Computed values

Within AM05, Cs2NaLiZn2O4 (Cm) is found to have a CBM effective mass of 0.31 mₑ.
Within LDA (VWN), ScPdAs (scandium palladium arsenide) (F-43m, cubic) (remark: doubtful) is found to have a CBM effective mass of 0.24 mₑ.
Within DFT (r2SCAN), Sr2SH2 (I4/mmm) is found to have a CBM effective mass of 0.50 mₑ.
Within TASK, HgBeZnTe3 (mercury beryllium zinc telluride) (P3m1, trigonal) is found to have a CBM effective mass of 0.14 mₑ.
the Li-Nb-Pt-Zn compound LiNbPtZn (F-43m, cubic) was studied in MVS, where its CBM effective mass equals 0.22 mₑ.
Within DFT (r2SCAN), Sr2Cu2HfSe5 (strontium copper hafnium selenide) (C2/m, monoclinic) (remark: doubtful: the gap is so narrow that the bands may be inverted) is found to have a CBM effective mass of 0.38 mₑ.
Within HLE16, CaZn3O4 (calcium zinc oxide) (R-3m, rhombohedral) is found to have a CBM effective mass of 0.34 mₑ.
Within DFT-LDA, RuRb2O2Cl4 (I4/mmm, tetragonal) (remark: doubtful) is found to have a CBM effective mass of 7.52 mₑ.